## rhombohedral NaFe₂BiO₆ (R3), magnetic moments reversed on every other (0001) plane
HSE06 hybrid DFT results
total magnetic moment per atom: 0.2 Bohr magnetons per atom

## tetragonal WCo₄Al₃ (I4/mmm)
DFT-LDA results
remark: doubtful: it includes the strain energy of another functional's geometry
enthalpy of formation: -0.5 eV atom⁻¹

## trigonal BaDyO₆I (P312)
DFT (PBEsol) results
max. atomic spin moment m_s: 4.849 μB

## CoAg (R-3m), +0.8% biaxial strain in the (0001) plane
DFT (PBEsol) results
orbital part of the moment on the most strongly magnetic element: 0.099 μB
strain energy per atom: 1.773 meV/atom
avg. in-plane stress (+ = tension): 2.588 GPa

## tetragonal GdSH (P4/nmm)
DFT (PBEsol) results
max. atomic spin moment m_s: 6.785 μB

## triclinic CdSnGePAs (P1)
r2SCAN meta-GGA results
lattice parameter a: 3.903 angstrom
b: 5.086 angstrom
c: 6.590 angstrom
mass density: 5.635 g/cm^3
mean NN distance: 2.507 angstrom

## C4H3Cl2NS (P21/c), at 3 GPa
HSE06+D3(BJ) results
average electron effective mass: 1.32 m_e

## trigonal NbMo₂Si₃C₆ (P3m1)
DFT (PBEsol) results
volume per atom: 12 Å^3/atom

## Ag2PdF3Br (Amm2)
r2SCAN meta-GGA results
volume per atom: 18 Å^3/atom

## tetragonal Ba₂YAuO₆ (P4/mmm), ordering with P4/mmm symmetry, 33% of pairs unlike
HISS results
D(E) averaged from about 0.4 eV below to about 0.4 eV above E_F: 0.316 states/eV per atom

## trigonal Zn₅HgSe₃Te₃ (P3m1)
Stillinger-Weber (force field) results
volume per atom: 26 Å^3/atom

## monoclinic indium selenide bromide (P2₁/m)
r2SCAN+D3(BJ) results
volume per atom: 28 Å^3/atom

## hexagonal diiron silicide (P-62m), external pressure of 3 GPa
r2SCAN meta-GGA results
D(E) averaged from about 0.2 eV below to about 0.2 eV above E_F: 0.490 states/eV per atom
spin polarization around the Fermi energy: -62.93 %
max. atomic spin moment m_s: 2.544 μB

## orthorhombic SrCdF₄ (Cmcm)
PET-OMat-S (machine-learned potential) results
remark: without LO-TO splitting
highest optical phonon frequency at Γ: 526 1/cm

## orthorhombic Ba₂SrCaS₄ (Cmmm)
PET-OMat-S+D3(BJ) (machine-learned potential) results
volume per atom: 29 Å^3/atom

## Hf2VB6 (P6/mmm)
r2SCAN meta-GGA results
B_0: 264 GPa

## La2AsBi (P4/mmm)
LDA (VWN)+SOC results
D(E) averaged from about 0.2 eV below to about 0.2 eV above E_F: 0.128 states/eV per atom

## tetragonal Au₄CuBi₄ (I-42m), external pressure of 2 GPa
r2SCAN+D3(BJ)+SOC results
calculated bandgap energy: 0.0 eV

## hexagonal titanium disulfide (P6₃mc)
MVS results
calculated smallest valence-to-conduction band gap at the same k-point: 0.668 eV

## cubic Cs₂TlAlCl₆ (Fm-3m)
vdW-DF2 results
ν_VRH: 0.351
longitudinal sound speed in the polycrystalline material: 3.333 km/s
transverse elastic wave velocity in the polycrystal: 1.595 km/s
Debye characteristic temperature from elastic data: 167.8 K

## NpH3 (P-3m1), +3.6% biaxial strain in the (0001) plane
DFT (PBEsol) results
total magnetic moment per atom: 0.0 Bohr magnetons per atom

## Mg2ZnBN3 (P63/mmc)
DFT-LDA results
average electron effective mass: 0.25 m_e

## SrAu2B2 (Fddd)
PBEsol+SOC results
D(E) averaged from about 0.2 eV below to about 0.2 eV above E_F: 0.380 states/eV per atom

## rhombohedral Cd₂RhAl₃ (R-3m), external pressure of 10 GPa
DFT (PBEsol) results
B_0: 150 GPa

## orthorhombic Mg₄NiRhRu₂Sb₄ (I222)
PET-OMat-S (machine-learned potential) results
remark: without LO-TO splitting
highest optical phonon frequency at Γ: 264 1/cm

## tetragonal Ru₂VO₆ (P4₂/mnm)
SevenNet-l3i5 (machine-learned potential) results
volume per atom: 11 Å^3/atom

## MgTaPdAu (P4mm)
DFT (PBEsol) results
D(E) averaged from about 0.2 eV below to about 0.2 eV above E_F: 0.616 states/eV per atom
mean Fermi speed: 5.261 10⁵ m/s

## orthorhombic CuAgGa₂Se₄ (Fmm2)
HSE06 hybrid DFT results
remark: doubtful: it includes the strain energy of another functional's geometry
relative energy E_rel (reference: I-4 ordering): 22.54 meV/atom

## rhombohedral TaNb₂W₄Ru (R-3m)
MACE-MPA-0 (machine-learned potential) results
Hill-averaged shear modulus G_H: 97.59 GPa
isotropic Young's modulus in the Voigt–Reuss–Hill (VRH) scheme: 262.4 GPa
stiffness matrix element C11: 405.4 GPa
stiffness matrix element C12: 211.8 GPa
stiffness matrix element C13: 220.4 GPa
stiffness matrix element C33: 412.1 GPa

## orthorhombic Au₃Cu₃Sn₂ (Pmmm)
r2SCAN meta-GGA results
D(E) averaged from about 0.2 eV below to about 0.2 eV above E_F: 0.332 states/eV per atom

## tetragonal vanadium digermanide (I4/mmm)
PET-OMAD-S (machine-learned potential) results
volume per atom: 14 Å^3/atom

## TiMoSi2C4 (P3m1)
MACE-MPA-0 (machine-learned potential) results
enthalpy of formation: 0.0 eV atom⁻¹